Calculated properties

[DFT (r2SCAN)] Ca3N2 in C2/m: magnetic moment per atom = 0.0 μB per atom
[DFT (r2SCAN)] Fe2CoIr in Fm-3m, #225: magnetic moment per atom = 2.3 μB per atom
[DFT (r2SCAN)] tin disulfide (SnS2) in Fd-3m, #227: magnetic moment per atom = 0.0 μB per atom
[DFT (r2SCAN)] YBC5 in Amm2, #38: magnetic moment per atom = 0.0 μB per atom
[DFT (r2SCAN)] LaY2Si6N11 in P4bm, #100: magnetic moment per atom = 0.0 μB per atom
[DFT (r2SCAN)] Ta3Os in Pm-3n, #223: magnetic moment per atom = 0.0 μB per atom
[hybrid DFT (HSE06)] LaAlN2 in P3121: magnetic moment per atom = 0.0 μB per atom
[DFT-PBEsol] YbMg5Pd in Cmcm, #63: magnetic moment per atom = 0.0 μB per atom
[DFT (r2SCAN)] LiTaO2 in R3m, #160: magnetic moment per atom = 0.0 μB per atom
[DFT (r2SCAN)] ScGaTi2TaSbO12 in Cm, #8: magnetic moment per atom = 0.0 μB per atom
[HSEsol] CsHgScSe3 in Cmcm: magnetic moment per atom = 0.0 μB per atom
[DFT-PBEsol] Sc2Nb4Zn in I4/mmm: magnetic moment per atom = 0.0 μB per atom
[DFT (r2SCAN)] LiLuMo3O8 in P6_3mc, #186: magnetic moment per atom = 0.0 μB per atom
[DFT (r2SCAN)] strontium disilicide (SrSi2) in P6/mmm, #191: magnetic moment per atom = 0.0 μB per atom
[DFT (r2SCAN)] WAl2 in P6_422, #181: magnetic moment per atom = 0.0 μB per atom
[DFT (r2SCAN)] BeMnO3 in R-3c, #167: magnetic moment per atom = 0.0 μB per atom
[hybrid DFT (HSE06)] AgCuB2S4 in I-4, #82: magnetic moment per atom = 0.0 μB per atom
[r²SCAN+U] CuNi4O8 in Cm, #8 (remark: the magnetic order is undecided): magnetic moment per atom = 0.1 μB per atom
[hybrid DFT (HSE06)] CuAl2GeSiAs5 in C2, #5: magnetic moment per atom = 0.0 μB per atom
[DFT (r2SCAN)] Ni5Al6O14 in Pmma, #51: magnetic moment per atom = 0.0 μB per atom
[DFT (r2SCAN)] ZnSb2O4 in P42/mbc: magnetic moment per atom = 0.0 μB per atom
[DFT (r2SCAN)] CaFeN in P4_2/mmc, #131: magnetic moment per atom = 0.0 μB per atom
[DFT (r2SCAN)] MgZr3P4 in Pm-3m: magnetic moment per atom = 0.0 μB per atom
[DFT (r2SCAN)] CsB2PO6 in C2/c, #15: magnetic moment per atom = 0.0 μB per atom